Relaxed structures from a DFT study of Gd on In's site in InAl3As4 (P-43m)

They can include metastable forms and reference structures, such as a clean host or a free molecule. Learned potentials proposed many of the starting structures, and made any amorphous part.

A periodic cell (Al18As24GdIn5, charge -2), relaxed in DD-RSH-CAM:
48
Lattice="-5.7807 -5.7807 5.7807 -5.7807 5.7807 5.7807 -5.7807 0 -11.5614" pbc="T T T"
As -7.371 -1.612 -9.909
As -10.065 -1.521 -7.265
As -7.295 1.454 -7.307
Al -8.672 -2.954 -5.775
In -5.771 0.003 -5.794
Al -8.636 2.826 -5.778
As -10.023 -4.331 -4.261
As -13.059 -1.516 -4.28
As -7.293 -1.513 -4.305
As -10.067 1.471 -4.295
Al -11.557 -2.958 -2.912
Al -8.665 0.01 -2.904
Al -2.877 -0.033 -2.881
Al -11.539 2.819 -2.853
Al -5.788 2.88 -2.92
As -7.28 -4.263 -1.48
As -15.724 -1.553 -1.526
As -10.071 -1.517 -1.539
As -4.279 -1.532 -1.532
As -13.064 1.455 -1.494
As -7.283 1.504 -1.525
As -10.044 4.262 -1.516
Gd -0.184 -0.027 -0.092
Al -8.703 -2.888 -0.015
In -11.541 -0.014 0.006
In -5.763 -0.009 -0.037
Al -8.679 2.866 -0.02
As -10.058 -4.291 1.498
As -13.067 -1.516 1.497
As -7.306 -1.47 1.452
As -10.047 1.494 1.513
As -4.295 1.522 1.486
As -7.313 4.252 1.506
Al -5.784 -2.813 2.842
Al -14.417 0.015 2.911
Al -8.654 -0.018 2.906
Al -2.951 -0.014 2.886
Al -11.585 2.873 2.863
Al -5.774 2.949 2.92
As -7.421 -4.088 4.132
As -10.107 -1.477 4.257
As -7.298 1.541 4.273
In -5.819 -0.016 5.747
Al -8.714 -2.816 5.772
In -11.593 -0.018 5.799
Al -8.682 2.912 5.797
As -10.082 1.494 7.289
Al -8.664 -0.015 8.65
